When a shorted capacitor of polar (Pca21) Hf0.5Zr0.5O2 (001) between Mo(110) electrodes (8 cation planes thick, ordered alloy, bcc Mo strained to fit the film, abrupt single-domain model, polarization counted from cubic fluorite, with Sr in place of all the outermost cations and 1 O removed for each outermost cation at its top interface, polarized away from the top interface, at the interface that the polarization points toward) is calculated with r²SCAN+rVV10 (remark: not checked against measurements; the film reconstructed here), the N_contacts/A for O(film)–Mo(electrode) is 11.4 per nm², the shortest O(film)–Mo(electrode) distance is 2.09 Å, the average O(film)–Mo(electrode) bond length is 2.17 Å, the N_contacts/A for Hf(film)–Mo(electrode) is 13.9 per nm², the shortest Hf(film)–Mo(electrode) distance is 2.80 Å and the average Hf(film)–Mo(electrode) bond length is 3.29 Å.